SiO2(101) (α-cristobalite, single SiOH: 4.9 nm⁻²), O atom (in C8H11O2Si; bonded to C and Si; accepting an H bond from O; one of 2 alike) of the adsorbed product of the step O-H* + SiPh(OMe)3 → O-SiPh(OMe)2* + MeOH, at a coverage of 0.61/nm² by PBEsol ΔSCF on r2SCAN+rVV10 geometries (remark: its lab check passed, but had no case like this; the product may have lower forms) => core-level O 1s binding energy (from the vacuum level of the adsorbate-free surface, calibrated to one measured line) 538.35 eV, core-level O 1s binding-energy shift (relative to the substrate's own line) 0.41 eV
gas-phase reaction P(OiPr)3 + H2O → P(OH)(OiPr)2 + iPrOH by r2SCAN-D4//PBE0-D3(BJ) (remark: not checked against measurements; the barrier from the reactants' complex may be much higher) => activation enthalpy at 298 K (one step, from separated reactants) 147.6 kJ/mol
Ru, migration of the Co_Ru–V_Ru pair, path: the lowest for long-range travel by DFT-PBEsol (remark: a rival form or path lies close; this method missed its lab check) => migration volume (positive if pressure raises the barrier) 1.8 Å³, slope of the migration barrier with tensile biaxial strain in the (001) plane -79 meV/%, slope of the migration barrier with tensile strain under uniaxial stress along [100] (minimum over orientations) -53 meV/%, slope of the migration barrier with tensile strain under uniaxial stress along [100] (maximum over orientations) 13 meV/%
(Zn, Hf)-codoped w-AlN with Zn on 8.33% and Hf on 8.33% of cation sites, film orientation (0001), 0% biaxial strain, Al40Zn4Hf4N48 simulation cell, one quasi-random structure by DFT (LDA) (remark: not checked against measurements) => lattice constant a 3.143 Å, lattice constant c 4.970 Å
a-Si3N4 with an areal density of 4.3 per nm² for NH2 and 4.3 per nm² for NH, reaction N-H* + HfCp(NMe2)3 → N-Hf(C5H5)(NMe2)2* + HNMe2 (HfCp(NMe2)3 = (cyclopentadienyl)tris(dimethylamido)hafnium) at a full inhibitor layer of acetylacetone (enol) (bound by Hacac + NH2* → C5H7O2* + NH3; 3.4 per nm²), less one molecule per cell,, cell footprint 1.16 nm² by optB88-vdW//r2SCAN+rVV10 (remark: not checked against measurements; its edge-sharing tetrahedra may be unusually reactive; one patch of a glass that a learned potential made; the slab has a lower form) => reaction energy (from the separated reactants to the separated products) 0.52 eV
bare Al(111), C atom (in CH3; bonded to 3 H, and to Al of the surface) of reacted GaMe3 (split into C2H6Ga (on Al) and CH3 (on Al)), coverage 0.91 per nm² by RPBE ΔSCF on r2SCAN+rVV10 geometries (remark: not checked against measurements; other products may be lower) => core-level C 1s binding-energy shift (relative to C bonded to 3 H and Ga in gaseous GaMe3, after adding the adsorbate-free surface's work function) -2.47 eV
gaseous CoCp(C2H4), name: (cyclopentadienyl)(ethylene)cobalt by ωB97M-V//ωB97X-D3(BJ) => Co 3d share of the extra electron's orbital in the relaxed anion 91 %, C 2p share of the extra electron's orbital in the relaxed anion 7 %, root-mean-square radius of the extra electron's orbital in the relaxed anion 1.0 Å
gas-phase dissociation Nb(NtBu)(NEt2)2⁻ → Nb(NtBu)(NEt2) + NEt2⁻ by ωB97M-V//ωB97X-D3(BJ) (remark: not checked against measurements; a ground state's spin is unsure) => dissociation energy at 0 K 3.78 eV
4H-SiC (P63mc) with a substitutional As concentration of 1.3×10²¹/cm³ (2.78% of C lattice sites), uncharged dopants in a regular array, each on a hexagonal site next to 4 silicon atoms, r2SCAN lattice as before doping, 3m symmetry at the dopant, SOC ignored by DFT (r2SCAN) (remark: not checked against measurements; another form is close in energy, and other methods may prefer it) => band velocity relative to the undoped band's (corrected for the array's band folding, at the Fermi surface) 0.99, spectral weight kept by the unfolded band (at the Fermi surface) 85 %, share of the band on As (at the Fermi surface) 2.7 %, share of the band on the replaced atom before doping (at the Fermi surface) 0.7 %
amorphous InGaZnO4 with 6.9 OH per nm², reaction O-H* + Ru(tmm)(CO)3 → O-Ru(CO)3(tmm·H)* (Ru(tmm)(CO)3 = tricarbonyl(trimethylenemethane)ruthenium), 1.16 nm² cell, gas at 10 Pa by transition-state theory on ωB97M-V//r2SCAN+rVV10 (remark: r2SCAN+rVV10 missed its lab check on sticking probabilities; a lower path may exist; one patch of a glass that a learned potential made; the product can fall back, so it assumes a further step that takes 1 s; the saddle may be that of another motion; the slab has a lower form) => log10 of the net rate per site in s⁻¹, ignoring competing reactions (150 °C) -7.9, log10 of the net rate per site in s⁻¹, ignoring competing reactions (250 °C) -7.3, log10 of the net rate per site in s⁻¹, ignoring competing reactions (350 °C) -8.3, log10 of the net rate per site in s⁻¹, ignoring competing reactions (450 °C) -9.0
MoF6 adsorbed on bare NiAl(110), coverage 1.08 per nm², intact by rev-vdW-DF2 (remark: the same calculation in r2SCAN+rVV10 missed its lab check; partly dissociated, with a bond stretched by over 18%) => adsorption energy (negative if bound) -2.63 eV
Zr3Cu2Zn (space group Fd-3m, no. 227), r2SCAN-relaxed structure by r2SCAN + Boltzmann transport with a constant mean free path (remark: this method missed its lab check; the bands' parts of the mean Hall coefficient nearly cancel, so unequal scattering could change even its sign) => apparent carrier density from the size of the mean Hall coefficient at 295 K 5.27 ×10²² cm⁻³, Hall mobility at 295 K per nm of mean free path 0.645 cm²/(V s)